Calculations on gaseous HfH4 (name: hafnium tetrahydride) with ωB97X-D3(BJ) yield a Hf-H distance (center to ligand) of 1.849 Å, a smallest H-Hf-H angle of 109 degrees and a largest H-Hf-H angle of 110 degrees.